Computed values

NiPtAg2Au4 (P4/mmm, No. 123) was studied in GGA-PBE, where its electronic DOS in a window of about ±0.4 eV centered on the Fermi energy equals 0.501 states/eV per atom.

Within DFT-LDA, NbW3S8 (Pmm2, No. 25) (+3.6% (010) biaxial strain, out-of-plane dimension fixed) is found to have an electronic DOS in a window of about ±0.4 eV centered on the Fermi energy of 0.215 states/eV per atom.

LiNb2O5 (Pnma) (on the lattice of LiV2O5) was studied in GGA-PBEsol (remark: doubtful: a missing or small moment may come from starting with too little spin, or none), where its electronic DOS in a window of about ±0.4 eV centered on the Fermi energy equals 0.305 states/eV per atom.

Within GGA-PBE, Pt4AlTlP3I3 (P3m1, No. 156) (uniaxial [0001] strain of -4.5%, laterally clamped) is found to have an electronic DOS in a window of about ±0.4 eV centered on the Fermi energy of 0.408 states/eV per atom.

TaNb2CN2 (C2/m, No. 12) was studied in r²SCAN, where its electronic DOS in a window of about ±0.4 eV centered on the Fermi energy equals 0.415 states/eV per atom.

Within r²SCAN, MnVO4 (Pmn21) (+6.75% shear strain between [100] and [001]) is found to have an electronic DOS in a window of about ±0.4 eV centered on the Fermi energy of 0.232 states/eV per atom, an electron spin polarization in an energy window around E_F of 99.70 % and a largest local magnetic moment (spin contribution) of 2.942 μ_B.

Within GGA-PBEsol, HfZrSi2 (P21/c) is found to have an electronic DOS in a window of about ±0.4 eV centered on the Fermi energy of 0.291 states/eV per atom and an E − E(Pmn21 ordering) of 0.573 meV per atom.

Within DFT-LDA, arsenic (P4/mmm, No. 123) is found to have an electronic DOS in a window of about ±0.4 eV centered on the Fermi energy of 0.353 states/eV per atom and a relative energy vs. the Pm-3m polymorph of -2.54 meV per atom.